Calculated properties

## Ge3Si2C3 [P3m1, no. 156], V(C)^{×} (site 1 of 3), 32-atom host supercell
DFT (PBE) results
largest displacement magnitude among host-lattice atoms: 0.168 angstrom

## In3Se2S [Cm, no. 8]
r2SCAN+D3(BJ) results
cell volume per atom: 29 Å3/atom

## iridium silicide IrSi [P2_13, no. 198], (0 0 1)-oriented surface, d_slab = 7.1 Å
SevenNet-l3i5 (machine-learned potential) results
surface energy γ: 1.0 J/m2

## CuAu-ordered InAgSe2 [P-4m2, no. 115]
DFT (PBEsol) results
cell parameter a: 4.211 angstrom
c: 6.147 angstrom